Calculations on ErZn2 (space group Imma) with PBEsol yield a cell parameter a of 4.428 Å, a unit-cell parameter b of 7.016 Å, a c of 7.422 Å, a ρ<sub>calc</sub> of 8.586 g/cc, an average nearest-neighbor distance ⟨d<sub>NN</sub>⟩ of 2.706 Å and a shortest nearest-neighbor distance of 2.546 Å. With DSH, we obtain for Br at the I position (site 1 of 3) in ordered Cs<sub>0.2</sub>Rb<sub>0.8</sub>I (space group Immm) (1 out of 15) a calculated largest E<sub>g</sub> near the Fermi energy of 6.643 eV and a calculated occupied-unoccupied gap of 6.643 eV. Calculations on a neutral vacant Nb site (4-fold site) in Nb<sub>5</sub>Si<sub>2</sub>P (space group Fmmm) (calculated in a cell of 32 atoms) with r²SCAN yield a density of states N(E) averaged over approximately E<sub>F</sub> ± 0.4 eV of 0.432 states/eV per atom. Calculations on ordered ZnGa<sub>1.5</sub>Al<sub>0.25</sub>In<sub>1.25</sub> (space group C2/m) with PBEsol yield a ρ<sub>calc</sub> of 6.921 g/cc, an average nearest-neighbor distance ⟨d<sub>NN</sub>⟩ of 2.877 Å, a cell parameter a of 6.079 Å, a unit-cell parameter b of 16.64 Å, a c of 6.091 Å and a conventional unit cell angle β of 93.92 °. Calculations on Zn<sub>5</sub>IrPd<sub>10</sub> (space group Immm) with PET-MAD-S 1.6 (machine-learned potential) yield an incompressibility of 151 GPa. Calculations on a neutral vacant Pd site in a sheet of Pt<sub>3</sub>PdSe<sub>8</sub> (supercell size: 48 atoms, reference: pure elements) with HSE06 yield a ΔE<sub>f</sub> of 3.31 eV. With PBEsol, we obtain for a neutral Ti vacancy (site 2 of 2) in HfTi4C5 (space group C2/m) (30-atom cell) a density of states N(E) averaged over approximately E<sub>F</sub> ± 0.4 eV of 0.276 states/eV per atom. With r²SCAN, we obtain for MgAl2Se2S2 (space group C2) a harmonic mean of the directional hole effective masses of 1.391 m_0, a G<sub>H</sub> of 22.42 GPa, an E<sub>Hill</sub> of 57.68 GPa, a ΔH<sub>mix</sub> relative to MgAl<sub>2</sub>Se<sub>4</sub> (I-42m) and MgAl<sub>2</sub>S<sub>4</sub> (I-42m) of 2.755 meV per atom, a VRH Poisson's ratio of 0.286 and a speed of sound (longitudinal, polycrystalline) of 4.967 km s⁻¹. Calculations on the ordered MgS<sub>0.2</sub>Se<sub>0.8</sub>(0 1 0) surface (space group Immm) (slab thickness = 8.1 Å) with r2SCAN+D3(BJ) (remark: doubtful: it includes the strain energy of another functional's geometry) yield a surface energy σ of 0.61 J m⁻². With r2SCAN+D3(BJ), we obtain for a neutral Cl vacancy in RbCdIrCl6 (space group P312) (27-atom cell) a total spin moment per cell of 1 μB and a largest single-site spin moment (m<sub>max</sub>) of 0.625 μB. Calculations on a neutral vacant Ta site (site 2 of 4) in Ta<sub>4</sub>WC<sub>2</sub>N<sub>3</sub> (space group P3m1) (supercell size: 40 atoms, reference: pure elements) with r²SCAN yield a ΔE<sub>f</sub> of 4.01 eV. Calculations on the B<sub>3</sub>NPAs(0 1 0) surface (space group Cm) (slab thickness = 8.9 Å) with PBEsol yield a calculated minimum direct energy gap of 1.219 eV. With HISS, we obtain for the RhCu<sub>5</sub>(1 0 1) surface (space group P4/mmm) (slab thickness = 10.0 Å) a density of states N(E) averaged over approximately E<sub>F</sub> ± 0.2 eV of 0.299 states/eV per atom. Calculations on Ba<sub>5</sub>Ca (space group P-62m) with HSE12s yield a calculated band gap of 0.00 eV. Calculations on a neutral N interstitial in Sc3GeN2 (space group P63/mmc) (36-atom cell) with r²SCAN yield a maximum host-atom displacement Δr<sub>max</sub> of 0.183 Å. With MACE-MPA-0 (machine-learned potential), we obtain for Mg2Ru2Sn (space group P4/mbm) a C44 of 42.73 GPa, a VRH Poisson's ratio of 0.327, a speed of sound (longitudinal, polycrystalline) of 4.748 km s⁻¹, a polycrystalline shear wave velocity of 2.405 km s⁻¹ and a θ<sub>D</sub> from elastic constants of 304.6 K. With r2SCAN+SOC, we obtain for the Rh<sub>3</sub>Cu(11-20) surface (space group R-3m) (slab thickness = 4.0 Å) a density of states N(E) averaged over approximately E<sub>F</sub> ± 0.2 eV of 1.654 states/eV per atom. Calculations on a neutral Ti-on-Ir antisite in MgTiIrRh (space group F-43m) (32-atom cell) with SCAN+rVV10 yield a density of states N(E) averaged over approximately E<sub>F</sub> ± 0.4 eV of 0.413 states/eV per atom. Calculations on ordered AgAlS<sub>0.5</sub>Se<sub>1.5</sub> (space group C2) with HSE06 yield a calculated band gap of 2.51 eV. With r²SCAN, we obtain for Ni at the Co position (site 2 of 2) in Co<sub>6</sub>HfZr<sub>2</sub>Si<sub>6</sub> (space group I4/mmm) (doped with 4.17% nickel) a cell parameter a of 3.713 Å, a c of 28.77 Å, a mean dopant–neighbour distance over the 4 closest atoms of 2.249 Å and a ΔV<sub>atom</sub>/V<sub>atom</sub> of 0.064 %. With LDA, we obtain for the Sc<sub>2</sub>FeAg(1 1 0) surface (space group P4/mmm) (slab thickness = 6.6 Å) (remark: doubtful) a surface energy σ of 1.73 J m⁻². Calculations on the ordered Ta<sub>0.5</sub>Nb<sub>0.5</sub>W<sub>0.5</sub>Mo<sub>0.5</sub>(1 1 0) surface (space group P4mm) (slab thickness = 4.5 Å) with TM yield a work function φ of 4.61 eV. Calculations on a neutral Sn interstitial in Sn3Ge3Si10 (space group Cm) (32-atom cell) with PBEsol0 yield a calculated largest E<sub>g</sub> near the Fermi energy of 0.716 eV and a calculated occupied-unoccupied gap of 0.716 eV. With SG4, we obtain for the (001) surface of PdNi2Sn4 (space group C2/m) (15.2 Å film) a work function φ of 4.21 eV.